First-principles data

compound & case & theory & remark & result \\
\hline
single Cu atom on unsupported pristine single-layer graphene at 2% equibiaxial tensile strain & - & HSE06+rVV10 on r²SCAN+rVV10 geometries & not checked against measurements & barrier to pass through the sheet from where it lands 8.96 eV \\
bare α-Al2O3(0001) & reaction MoCl5 → MoCl4* + Cl* (dissociative adsorption), 1.37 nm² cell & RPBE//r²SCAN+rVV10 & r2SCAN+rVV10 missed its lab check on barriers; a lower path may exist; the saddle covers only part of the step & activation barrier (from the start of the path) 0.25 eV; transition-state energy (relative to the separated reactants) -1.64 eV \\